Rh replacing Hf in HfZrO4 (hafnium zirconium oxide) [Pc] (total spin moment of 1 μB in the -2 charge state and 0 μB in the -3 charge state, with a metastable structure in the -3 charge state) was studied in HISS (remark: this method missed its lab check), where its transition level above valence band (-2/-3) equals 5.48 eV and its transition level below conduction band (-2/-3) equals 1.02 eV.

the gas-phase NbH2F3···BH3 adduct formed prior to ligand exchange to NbH3F2 and BH2F (singlet spin state) was studied in ωB97X-D3(BJ), where its B-F distance (bond that the reaction forms) equals 3.06 Å and its B-F Mayer bond order (bond that the reaction forms) equals 0.00.